At the r²SCAN+rVV10 level, the band of the Si-H stretch of SiH bonded to three Si (one mode per cell) at the reacting site after the step SiH3* → SiH* + H2(g) (at two bonded surface atoms (Ge-SiH3 and Ge-H)) on otherwise H-passivated (110) surface of Si (in-plane cell area of 1.3 nm²) (remark: the product may have lower forms) shows a mean length of the stretching bonds of 1.492 Å and a Cartesian force constant between the bond's two atoms (along the bond) of 16.0 eV/Å².
At the r²SCAN+rVV10 level, the band of the O-H stretch of weakly hydrogen-bonded OH bonded to Si (one mode per cell) at the reacting site before the step O-H* + Hf(NEtMe)4 → O-Hf(NEtMe)3* + HNEtMe on α-cristobalite SiO2(101) with 4.9 single silanols per nm² (1.6 nm² cell) shows a mean length of the stretching bonds of 0.968 Å, a Cartesian force constant between the bond's two atoms (along the bond) of 47.1 eV/Å² and a hydrogen-bond length from H to O of 2.30 Å.
At the GGA-PBEsol level, the band of the Si-N stretch of NH2 bonded to Si (mixed with the motion of the slab's own bonds; rock of NH2 bonded to Si; one mode per cell) at the reacting site after the step N-MoF5* + N2H4 → N-MoF4(NHNH2)* + HF (earlier: MoF6 binds at N-H and loses F as HF; one surface proton had also moved) on β-Si₃N₄(0001) functionalized with NH₂ at 6.0/nm² and NH at 6.0/nm² (in-plane cell area of 1.5 nm²) (remark: the product may have lower forms) shows a mean length of the stretching bonds of 1.710 Å.